Calculated properties

NbTaSe5 [I4mm] by LDA (remark: doubtful: it includes the strain energy of another functional's geometry) → E_form -0.17 eV atom⁻¹
AlInO3 [R3c] by PBE → electron effective mass m* 0.27 m_0
WHfO4 [Cmmm] by MACE-MPA-0 (machine-learned potential) (remark: doubtful: it relaxed to a cell whose proportions differ from the given one's by over 8%) → volume per atom 12.7 A^3/atom
beta-NaFeO2-type zinc germanium dinitride by PBE → direction-averaged hole mass mh (harmonic mean) 0.490 m_0
GaMo4Se4S4 [Cm], -2.25% uniaxial deformation along [001] by HSE06 → total magnetic moment per atom 0.08 Bohr magnetons per atom
Li2CrF6 [P42/mnm] by PBEsol → E_form -2.73 eV atom⁻¹
cinnabar-type mercury(II) telluride, (0001) biaxial strain, ε = -2% by PBE → direction-averaged hole mass mh (harmonic mean) 0.636 m_0, strain-induced change in total energy 1.623 meV/atom, average in-plane stress (tensile positive) -0.402 GPa; vs observed: unstrained HgTe (F-43m): hole mass 0.42 m_e (from low-temperature measurements)
Al3ScN4 [Cm] by r2SCAN → volume per atom 11.3 A^3/atom
ReTa [Cmmm] by PBEsol → volume per atom 15.9 A^3/atom
ZrHfSiGeO8 [I-4m2] by LDA → calculated smallest valence-to-conduction band gap at the same k-point 4.974 eV
TiTa2CN2 [Pm] by LDA (remark: doubtful: it includes the strain energy of another functional's geometry) → E_form -1.14 eV atom⁻¹
Mo3TiCN3 [P3m1], (11-20) biaxial strain, ε = -0.75% by r2SCAN → volume per atom 10.0 A^3/atom